Q: What does transition-state theory on r2SCAN+rVV10 (no better than guessing on published processes) give for the initial uptake of B2H6 with no inhibitor on Si(110), with one H on each top Si atom versus amorphous SiO2 with 4.1 OH per nm² (precursor pressure of 10 Pa) (remark: this method missed its lab check on sticking probabilities; first steps on ideal surfaces, not a film's selectivity; one patch of a glass that a learned potential made; the slab has a lower form; this approach missed its lab check on selectivity; uptake on H-terminated Si(110) may be too low)?
A: The log10 of the uptake rate on H-terminated Si(110) over that on SiO2 (400 °C) is -6.3, the log10 of the uptake rate on H-terminated Si(110) over that on SiO2 (500 °C) is -5.3 and the log10 of the uptake rate on H-terminated Si(110) over that on SiO2 (600 °C) is -4.6.